Computed values

1. Mg2ZnO3 (magnesium zinc oxide) (Ama2), Vac_{O}⁰ (site 1 of 3), 24-atom cell, from the pure elements: r2SCAN meta-GGA E_form 4.98 eV
2. CrTi2ZrN4 (chromium titanium zirconium nitride) (P4/mmm), Vac_{N}⁰ (next to 4 Ti and 2 Zr), 32-atom cell, from the pure elements: r²SCAN+rVV10 E_form 3.33 eV
3. ScNi4Cu (F-43m), neutral Sc vacancy, 24-atom cell, from the pure elements: OFR2 E_form 4.86 eV
4. intermetallic Fe2Co2PtNi3 (Pmm2), O_{i}⁰, 32-atom cell, from the pure elements: DFT (PBEsol) E_form -0.10 eV
5. K4Ta3BiO12 (potassium tantalum bismuth oxide) (Im-3m), O_{i}⁰, 40-atom cell, from the pure elements: HSE06 hybrid DFT (remark: doubtful: it includes the strain energy of another functional's geometry) E_form 2.97 eV
6. TaSe4 (tantalum selenide) (C2/c), Se_{Ta}⁰, 30-atom cell, Se-rich: r²SCAN+SOC (remark: doubtful: it includes the strain energy of another functional's geometry) E_form 2.54 eV
7. TiGeO4 (I41md), neutral Ge vacancy, 48-atom cell, from the pure elements: BLYP (remark: doubtful: it includes the strain energy of another functional's geometry) E_form 9.52 eV
8. Sc4ZrO (scandium zirconium oxide) (P-1), Zr_{i}⁰, 36-atom cell, from the pure elements: PET-OMat-S (machine-learned potential) E_form 2.48 eV
9. Mg7Zn (P-6m2), neutral Zn-on-Mg antisite (site 1 of 3), 48-atom cell, Zn-rich: SCAN+rVV10 (remark: doubtful: it includes the strain energy of another functional's geometry) E_form 0.03 eV
10. Ba3FeBi2O9 (barium iron bismuth oxide) (P-3m1), O_{i}⁰, 30-atom cell, from the pure elements: DFT (PBEsol) (remark: doubtful) E_form 0.79 eV
11. Hf2PdNi3Al2 (P-4m2), neutral Pd-on-Ni antisite (site 1 of 3), 32-atom cell, from the pure elements: r²SCAN+rVV10 E_form -0.18 eV
12. La2Au4Al3Si (P-4m2), neutral Au vacancy (site 1 of 3), 30-atom cell, from the pure elements: DFT (PBEsol) E_form 1.95 eV
13. In2BPAs2 (Imm2), neutral B vacancy, 30-atom cell, from the pure elements: HSE06 hybrid DFT (remark: doubtful: it includes the strain energy of another functional's geometry) E_form -0.18 eV
14. Ge2C (I41/amd), O_{i}⁰, 30-atom cell, C-rich: vdW-DF-cx (remark: doubtful: it includes the strain energy of another functional's geometry) E_form -1.42 eV
15. Al4Ga3P2As5 (R3m), As_{Ga}⁰ (site 3 of 3), 56-atom cell, from the pure elements: HSE06 hybrid DFT (remark: doubtful: it includes the strain energy of another functional's geometry) E_form 2.56 eV
16. intermetallic Nb2WCo9 (R3m), Vac_{Co}⁰ (site 3 of 3), 36-atom cell, from the pure elements: r2SCAN meta-GGA E_form 1.79 eV
17. intermetallic Rh2Pt (P-3m1), Vac_{Pt}⁰, 27-atom cell, Pt-rich: DFT (PBEsol) E_form 1.48 eV
18. Ta2Ru (Cmcm), neutral Ta vacancy (next to 6 Ru and 8 Ta), 36-atom cell, Ru-rich: PET-MAD-S 1.6 (machine-learned potential) E_form 1.78 eV
19. Lu2Si2O7 (P21/m), Vac_{O}⁰ (site 3 of 5), 44-atom cell, from the pure elements: SevenNet-0 (machine-learned potential) E_form 5.76 eV
20. Zn2Cd6SSe7 (P3m1), Vac_{Cd}⁰ (site 4 of 6), 48-atom cell, from the pure elements: HSE06 hybrid DFT (remark: doubtful: it includes the strain energy of another functional's geometry) E_form 4.24 eV
21. Mg5ZnO6 (magnesium zinc oxide) (P4/mmm), Zn_{Mg}⁰ (site 3 of 3), 48-atom cell, from the pure elements: HSE06 hybrid DFT E_form 2.78 eV
22. Ti4N (titanium nitride) (Pm-3m), Ti_{i}⁰, 35-atom cell, N-rich: r2SCAN meta-GGA E_form 4.76 eV
23. In3AlAs4 (indium aluminum arsenide) (P-4m2), In_{As}⁰ (next to 2 Al and 2 In), 32-atom cell, from the pure elements: DFT (PBEsol) (remark: doubtful) E_form 2.32 eV
24. MgCd2Te3 (magnesium cadmium telluride) (Cm), Vac_{Cd}⁰ (site 1 of 4), 36-atom cell, from the pure elements: PET-OMat-S (machine-learned potential) E_form 2.22 eV